First-principles data

- Br adatom defect in free-standing monolayer WSe2 (2H phase): HSE06 most stable charge with Fermi level in mid gap -1 e, highest stable charge 0.00 e, lowest stable charge -1 e
- substitutional NH2 on the S site in a freestanding 2H-MoS2 monolayer: r2SCAN+rVV10 most stable charge with Fermi level in mid gap 0.00 e
- S adatom defect in free-standing monolayer WS2 (2H phase): HSE06 most stable charge with Fermi level in mid gap 0.00 e, only stable charge 0.00 e
- Mo-site Mn paired with a neighbouring Se vacancy in free-standing ML 2H-MoSe2: r2SCAN+rVV10 most stable charge with Fermi level in mid gap 0.00 e
- substitutional point defect Nb_B in an unsupported h-BN monolayer: dielectric-dependent range-separated hybrid r2SCAN most stable charge with Fermi level in mid gap 0.00 e, highest stable charge 1 e, lowest stable charge -1 e
- an adatom of Sb on free-standing monolayer 2H-MoTe2: HSE06 (remark: a charge is only barely stable) most stable charge with Fermi level in mid gap 0.00 e, highest stable charge 1 e, lowest stable charge -1 e